First-principles data

formula & space group & case & functional & remark & result \\
\hline
a-Si$_{3}$N$_{4}$ surface bearing 4.3 NH$_{2}$ groups and 4.3 NH groups per nm² & - & reaction [C5H9O2]* + HfCl4 → Cl* + [C5H9O2]HfCl3 at a full inhibitor layer of pivalic acid (bound by tBuCOOH + NH2* → C5H9O2* + NH3; 3.4 per nm²), 1.16 nm² slab cell, gas phase at 10 Pa & transition-state theory on ωB97M-V//r2SCAN+rVV10 & not checked against measurements; from a constrained structure, not a true saddle; its edge-sharing tetrahedra may be unusually reactive; one patch of a glass that a learned potential made; the slab has a lower form; with estimated vibrations & lg(k/s⁻¹) for the reaction starting from the adsorbed state, 250 °C -23.2 \\
C$_{6}$H$_{6}$ on Si-terminated Mo$_{5}$Si$_{3}$(110) & - & - & rev-vdW-DF2 & - & shortest C–Si bond length between adsorbate and surface 1.94 Å; shortest C–Mo bond length between adsorbate and surface 2.38 Å; max. C-C bond length (adsorbate) 1.54 Å \\
dicobalt hexacarbonyl tert-butylacetylene adsorbed on α-cristobalite SiO2(101) with 4.9 single silanols per nm² & - & coverage 0.61 per nm², intact & RPBE-D3//r2SCAN+rVV10 & the same calculation in r2SCAN+rVV10 missed its lab check & electronic adsorption energy ΔE$_{ads}$, exothermic negative -0.75 eV \\
Sn on In's site with added H near the interface of amorphous HfO2 on amorphous In3GaZn2O8 & - & 3.1 Å into the amorphous In3GaZn2O8 from interface 1 & HISS & one site in one model; not checked against measurements & binding energy of H relative to a free H atom (positive if bound), Fermi level at the VBM of amorphous In$_{3}$GaZn$_{2}$O$_{8}$ 5.35 eV; dissociation energy for release of a free H atom, E$_{F}$ at midgap of a-In$_{3}$GaZn$_{2}$O$_{8}$ 3.75 eV; hydrogen binding energy (positive when bound, relative to the free atom) for E$_{F}$ at the bottom of the conduction band of amorphous In$_{3}$GaZn$_{2}$O$_{8}$ 2.16 eV \\
reaction H2* + Br* → HBr* + H* on Si-terminated TiSi(210) (axes b < c < a) & - & - & RPBE//rev-vdW-DF2 & not checked against measurements & ΔE$_{rxn}$ (species adsorbed separately) 1.17 eV \\
BaPd & Cmcm & axes a < c < b & PBEsol + Boltzmann transport with electron-phonon scattering & the same calculation in r2SCAN missed its lab check on Hall coefficients for a constant mean free path; so anisotropic that a polycrystal's value can lie far from the mean; the functionals disagree on the Hall coefficient's sign & initial slope dρ_H/dB of the ordinary Hall resistivity for B ∥ a at 295 K (negative if electron-like) 32.5 ×10⁻¹⁰ m³/C; ordinary R$_{H}$ at 295 K (H ∥ b, low-field limit, negative if electron-like) 40.2 ×10⁻¹⁰ m³/C; ordinary part of the weak-field Hall coefficient at 295 K for H//c (R$_{H}$ < 0 if electron-like) -23.2 ×10⁻¹⁰ m³/C; ordinary Hall coefficient R$_{0}$ in the weak-field limit at 295 K, averaged over directions (negative for electron-like carriers) 16.5 ×10⁻¹⁰ m³/C; 295 K Hall mobility calculated from directional means (phonon scattering only) 58 cm²/Vs \\
free-standing HfO$_{2}$ slab (parent phase: non-polar orthorhombic Pbcn, orientation: (101), cation layers: 5) & - & indices in the a, b, c = 4.9, 5.7, 5.2 Å setting, adsorbate-free & one-shot HSE06 on r2SCAN+rVV10 orbitals and geometries & this method missed its lab check; the k-mesh can miss a band edge & ionisation energy from the bulk band edge (mean of both faces) 7.47 eV \\
B-niobium(V) oxide & - & phosphorus substituting for niobium (P$_\text{Nb}$) & r2SCAN & - & shortest P–O bond length, q = +4 1.52 Å; P off-site displacement, q = +4 0.85 Å; shortest P–O bond length, q = +2 1.50 Å; P off-site displacement, q = +2 0.57 Å; shortest P–O bond length, q = 0 1.52 Å; P off-site displacement, q = 0 0.43 Å \\
gas-phase ion-pair formation e⁻ + MeC≡CMe → CH3CCCH2⁺ + H⁻ + e⁻ & - & parent molecule: 2-butyne & B2GP-PLYP-D3(BJ)//ωB97X-D3(BJ) & not checked against measurements & thermochemical threshold at 0 K 11.08 eV \\
the reaction Al(C2H5)(EtCp)* → Al(EtCp)* + C2H5* on Al/Co-terminated CoAl(110) & - & - & harmonic transition-state theory on optB88-vdW//rev-vdW-DF2 & the same calculation in rev-vdW-DF2 missed its lab check on barriers & log10 of the backward rate constant in site⁻¹ s⁻¹ at 300 °C and unit coverages 1.0 \\
bare W(110) slab & - & reaction MoCl5 → MoCl4* + Cl* at a full inhibitor layer of CF3COOH (bound by CF3COOH → C2OF3* + O* + ½ H2; 3.4 per nm²), 1.48 nm² periodic slab model & rev-vdW-DF2//r2SCAN+rVV10 & not checked against measurements & ΔE, separated reactants → adsorbed products -0.64 eV \\
gaseous As(CF3)2 & - & name: bis(trifluoromethyl)arsenic & PBE0-D3(BJ)//ωB97X-D3(BJ) & not checked against measurements & vertical ionization energy 10.22 eV; adiabatic ionization potential with rearrangement of the cation 9.02 eV; vertical EA 2.25 eV; adiabatic electron affinity (AEA) 2.46 eV; anion vertical electron detachment energy (VEDE) 2.68 eV \\
clean TiN(100) surface & - & MoCl5 adsorbed on a full inhibitor layer of pyridine (bound by pyridine → C5H4N* + ½ H2; 4.5 per nm²), 1.78 nm² periodic slab model & optB88-vdW//r2SCAN+rVV10 & not checked against measurements; its electronic state is in doubt; the adsorbed precursor is ionized, so this holds only at about one per cell & molecular adsorption energy (negative if bound) -2.24 eV \\
decomposition of chemisorbed or physisorbed CH$_{3}$OH to surface-bound CH$_{2}$OH and H on Al/Ir-terminated IrAl(110) & - & - & r2SCAN+rVV10//rev-vdW-DF2 & the same calculation in rev-vdW-DF2 missed its lab check & E$_{TS}$ − E$_{IS}$, with the adsorbed reactant as initial state 0.74 eV; apparent activation energy relative to the gas-phase reactant -0.12 eV \\
monoclinic P21/c Hf$_{0.5}$Zr$_{0.5}$O$_{2}$ with 12.5% cation-site La doping and 3.12% of O sites vacant for charge compensation & - & ε$_{xx}$ = ε$_{yy}$ = -2% referred to the polar phase's (001) plane, this phase's own lowest-energy orientation, one SQS realization, Hf$_{14}$Zr$_{14}$La$_{4}$O$_{62}$ & r2SCAN+rVV10 & - & V per cation 35.01 Å^3; (σ$_{xx}$ + σ$_{yy}$)/2 with z along the plane normal, tensile positive -8.6 GPa \\
the gas-phase silylation Si(CH3)3(N(CH3)2) + Si2H6 → CH3N(CH3)Si(CH3)2SiH3 + SiH3CH3 & - & - & ωB97M-V//ωB97X-D3(BJ) & not checked against measurements & H(products) − H(reactants) at 298 K 10.9 kJ mol⁻¹; Δ$_{r}$G(100 °C, 1 bar) 9.4 kJ mol⁻¹; Δ$_{r}$G(200 °C, 1 bar) 9.4 kJ mol⁻¹; Δ$_{r}$G(300 °C, 1 bar) 9.5 kJ mol⁻¹; Δ$_{r}$G(400 °C, 1 bar) 9.7 kJ mol⁻¹ \\